LAK + Landauer transport predicts that interstitial H at the 52.2° Σ75 asymmetric GB in bcc Mo with (3 4̄ 0)/(2 1̄1 10) planes (site ranked 190 of 210 from the most stable by a learned potential, 0.67 solute atoms per nm²) (remark: the same calculation in r2SCAN missed its lab check on pure metals' clean boundaries) has a solute-induced increase in specific grain boundary resistance of 0.004 fΩ m², a resistance–area product (RA) of 1.00 fΩ m², a 1 − T̄ for electrons incident from the (3 4̄ 0) grain (T̄ = mean transmission probability) of 53.6 %, a 1 − T̄ for electrons incident from the (2 1̄1 10) grain (T̄ = mean transmission probability) of 52.9 % and a G/A (Landauer) of 0.5311 ×10¹⁵ S/m². DD-r2SCAN predicts that Ni on B's site in cubic BAs (F-43m) (net spin 2 μB at charge -1 and 1 μB at charge -2) (remark: from an extrapolated curve; such barriers missed their lab check, and real ones can be far lower) has a classical barrier for electron capture at charge state -1 (configuration-coordinate diagram) of 0.01 eV. PBE0-D3(BJ) on r2SCAN+rVV10 geometries gives the reaction Se-Se + HCl → Se-Cl + H-Se of one molecule with one Se-Se bond in amorphous phase of GeSe₂ (at one 2.34 Å bond picked for a low transition state and for a low product, with the attacked Se bonded to 1 Se and 1 Ge, and the leaving Se to 1 Se and 1 Ge at an angle of 101° to the bond) (remark: barely checked against measurements; a learned potential made the glass; other bonds change too; probably about 0.2 eV too low, to judge by coupled cluster on molecules; the highest of 2 saddles; the attacked bond doesn't fully break; counted from a lower form of the glass) an energy of the activated complex relative to the free gas and the bare glass of 1.09 eV. PBEsol on HSE06 geometries gives Pt on Si's site next to S on Si's site in diamond cubic Si (Fd-3m) (charge -1, spin 1/2, about Cs symmetry, nucleus: Si with 4 Si at 2.36 to 2.37 Å, 5.96 Å from the atom with the most spin, mean of 2 alike) (remark: this charge is never the stable one; the isotropic part lacks core polarization) a ²⁹Si isotropic hyperfine coupling constant of -25.2 MHz and an axial spin-dipolar term b of the ²⁹Si A-tensor (A∥ = a_iso + 2b) of -3.40 MHz. TASK on r2SCAN+rVV10 geometries predicts that a shorted capacitor of wurtzite Al0.67Sc0.33N (0001) between Pt(111) electrodes (8 cation planes thick, ordered alloy with zigzag chains of the rarer cation, fcc Pt strained to fit the film, abrupt single-domain model, with Nb in place of the metal of the electrode's first plane at its top interface, polarized toward the top interface) (remark: not checked against measurements; an electrode reconstructed) has an electric field across the film thickness (negative when opposing the polarisation) of -1.5 MV/cm. PBE0-D3(BJ)/SMD//B3LYP-D4 gives the wet-etch step in which aqueous HF₂⁻ breaks the Si-Ge bond of the SiGe cluster model SiH₂(GeH₃)-GeH₃ (6 further explicit waters, etchant at 1 mol/L, associative path) (remark: this method missed its lab check; no saddle was found, so a constrained structure stands in for it) a Gibbs free energy of TS2 (Si–Ge bond cleavage) relative to the separated reactants at 25 °C of 91.0 kJ mol⁻¹ and a ΔG(TS3) vs. separated reactants (Si–F formation, H transfer, 25 °C) of 93.5 kJ mol⁻¹. r2SCAN+rVV10 gives the band of the Si-H stretch of SiH2 bonded to C and Ge (2 modes per cell) at the reacting site after the step SiH3CH3(g) → SiH2CH3* + H* (at the two atoms of one dimer (bare Ge and bare Ge)) on clean 2×1-reconstructed Ge(001) surface (2.6 nm² cell) (remark: not checked against measurements; the product may have lower forms) an IR intensity per cell with the field normal to the surface of 25 km/mol. PBEsol at r2SCAN's lattice gives the complex formed by Al replacing Zr and C replacing O (Al_Zr–C_O) in monoclinic ZrO₂ (charge +2, at a 3-fold site of O, C1 symmetry, local vibrational mode: the highest of 2, mainly a stretch of O-C) (remark: its lab check passed, but had no case like this) a mode frequency (harmonic) of 1192 cm^-1. ωB97X-D3(BJ) predicts that the gas-phase oxidative addition NbCp(CO)3 + H2O → NbHCp(OH)(CO)3 has an entropy of the singlet transition state relative to the separated reactants at 298 K and 1 bar of -149.6 J/(mol K) and a zero-point energy of the singlet transition state relative to the separated reactants of -4.3 kJ mol⁻¹. PBEsol on HSE06 geometries predicts that Mg on Al's site next to S on N's site in wurtzite AlN (P63mc) (charge +1, spin 1/2, about Cs symmetry, nucleus: Al with 4 N at 1.87 to 1.90 Å, 4.63 Å from the atom with the most spin, mean of 2 alike) (remark: the isotropic part lacks core polarization) has an isotropic ²⁷Al HFCC of -2.44 MHz and a ²⁷Al anisotropic hyperfine constant b (A∥ = a + 2b) of 1.04 MHz. r2SCAN+rVV10 predicts that Re_3/GaAs(110) (clean surface) (lowest flat-lying form) (remark: may include a change of the surface itself; the flat form isn't level) has a shortest Re-Re distance in the cluster of 2.33 Å, a min. distance to a surface gallium atom of 2.57 Å, a qB(cluster) of 0.46 e, a Σm_Hirshfeld over the cluster atoms (spin only) of 0.9 μ_B and an E_adh, frozen free-cluster reference (positive = bound) of 7.74 eV. ωB97M-V/SMD//B3LYP-D4 gives the aqueous cleavage of the Hf-N bond of Hf(OH)3-NHHf(OH)3 (a cluster model of the oxidised surface of a nitride of Hf) by F⁻ (3 further explicit waters, etchant at 1 mol/L, a path on which the metal first binds the new group) (remark: this method missed its lab check; the metal has fewer neighbors than in many solids, so may react far more easily than its film; the metal may hold too few waters; ωB97M-V's barriers on metals are below measured ones; forms with a further bridge, which can be much lower, were left out) a ΔG‡ component at 25 °C from the electronic energy in vacuum of 64.0 kJ mol⁻¹, a continuum solvation contribution to ΔG‡ at 25 °C of 1.5 kJ mol⁻¹, a ZPE correction to the activation free energy at 25 °C of -2.6 kJ mol⁻¹, a thermal contribution to the activation enthalpy (excluding zero-point energy) at 25 °C of -0.2 kJ mol⁻¹ and a contribution of the entropy of activation to ΔG‡ at 25 °C (−TΔS‡) of -0.4 kJ mol⁻¹. DFT-r2SCAN gives an H atom (neighbours Ga at 1.55 Å (which has 3 O); nearest O at 2.74 and 2.81 Å) at an O vacancy holding one H (charge +1; as H on metal; the missing O was bonded to 1 In and 2 Ga; nearest metals Ga at 1.8 Å, Ga at 2.2 Å, In at 3.3 Å, In at 3.4 Å and Ga at 3.5 Å) in amorphous In-Ga-Zn-O (In:Ga:Zn = 1:2:1) (remark: such values missed their lab check, which had only other elements; a learned potential made the glass) a ²H quadrupole coupling constant C_Q of 0.085 MHz and a quadrupolar asymmetry of 0.04. TASK predicts that V_N defect in the interface region of Al₂O₃ on Al₀.₂₅Ga₀.₇₅N(0001) (3.5 Å into the Al0.25Ga0.75N from interface 2, the N face, (000-1), of Al0.25Ga0.75N against Al2O3, at a site bonded to 4 Ga) (remark: one site in one model; shallow levels aren't counted) has a most stable defect charge state with the Fermi energy at the valence-band maximum of Al₀.₂₅Ga₀.₇₅N of 3 e and a q(EF = E_CBM), Al₀.₂₅Ga₀.₇₅N of -1 e. optB86b-vdW on r2SCAN geometries predicts that In diffusion via vacancies in NbC (Fm3̄m) (on C's site, paired with a vacancy of C) (remark: not checked against measurements; activation energies built on it missed their lab check) has a 3D migration barrier of 2.81 eV and a peak energy of the highest impurity–vacancy exchange step, measured from the most strongly bound impurity–vacancy pair of 2.48 eV. HSE06 on r2SCAN geometries gives an In atom (bonded to 6 O; 3.71 Å from the defect) at interstitial H (charge -1; as a hydroxyl; nearest metals In at 2.6 Å, In at 2.7 Å, In at 2.7 Å, In at 2.9 Å and In at 2.9 Å) in In₂O₃ (amorphous) (remark: such values missed their lab check, which had only other elements; a learned potential made the glass; metals trap two of the electrons, and in HSE06 such forms are almost never as stable as charge +1; includes a lasting rearrangement of the glass) a ¹¹⁵In C_Q of 126 MHz. HISS predicts that interstitial H near the interface of Hf₀.₅Zr₀.₅O₂/SiO₂ on Si(001) (0.7 Å into the amorphous SiO2 from interface 2, the first interface of SiO2 with Hf0.5Zr0.5O2, bonded to 1 O at charge +1, bonded to 1 Hf at charge -1) (remark: one site in one model; shallow levels aren't counted; its depth differs with its charge) has a stable defect charge at EF − EV = 0, with EV that of Si of 1 e and a stable charge state with the Fermi level at the conduction band minimum of Si of -1 e. r2SCAN+rVV10 gives a single Ti adatom on monolayer 1T-ZrS2 (remark: this method missed its lab check on metal adatoms; may depend on the cell and k-mesh) an adsorption energy relative to the free atom (negative = bound) of -4.648 eV. r2SCAN molecular dynamics predicts that the recoil ejection of S from the surface of clean Cu(111) + 13.7 S/nm² (kick along the outward normal to the S atom, which has 4 S-Cu bonds to the surface and is outermost, 0.66 nm² cell at 0 K, one trajectory after a recoil of 7.492 eV) has a potential energy change at 8.14 fs of 0.87 eV, a potential energy change at 17.31 fs of 2.77 eV, a potential energy change at 26.71 fs of 4.31 eV, a potential energy change at 42.14 fs of 5.40 eV, a potential energy change at 63.4 fs of 5.73 eV and a potential energy change at 88.88 fs of 5.93 eV. RPBE//rev-vdW-DF2 gives the surface reaction H₂O* + I* → HI* + OH* on an Al/Cu-terminated θ-CuAl₂(101) slab (remark: not checked against measurements) a reaction energy for separately adsorbed reactants and products of 0.81 eV. RPBE//rev-vdW-DF2 predicts that the reaction Co(acac)3* → Co(CH3C(O)CHC(CH2)O)(acac)2* + H* on Co/Si-terminated CoSi(100) precovered with 1.9 N(CH3)2 per nm² (1.56 nm² cell, acac: acetylacetonate) (remark: any barrier to entering the layer is left out) has a transition-state energy relative to the gas-phase reactant of 3.18 eV. HSE06-D3(BJ)//r2SCAN+rVV10 predicts that the reaction O-H* + Si2Cl6 → O-Si(SiCl3)Cl2* + HCl (first ligand exchange; SiCl3 = trichlorosilyl) on amorphous HfO₂ with 6.7 × 10¹⁴ OH groups/cm² (1.19 nm² cell) (remark: not checked against measurements; one patch of a glass that a learned potential made) has an adsorption energy prior to reaction (negative values indicate binding) of -1.94 eV and a reaction energy from separated reactants to separated products at the most favorable site found of -1.28 eV. DFT-r2SCAN predicts that Zn_i in amorphous WO₃ (charge +2, mean over cells' lowest sites) (remark: this method missed its lab check; a learned potential made the glass) has a distance from Zn to its nearest neighbor of 1.92 Å. DFT-r2SCAN predicts that ZnSe (F-43m) with Li on 6.25% of the Zn sites (1.4×10²¹ cm⁻³) (periodic array of neutral dopants, at the undoped r2SCAN lattice) (remark: not checked against measurements) has a mean Δa/a0 (free cell) of -0.054 %, a linear lattice dilation per unit dopant density of -0.39 Å3 and a calculated ΔEg from dopant-induced strain only of 0.007 eV.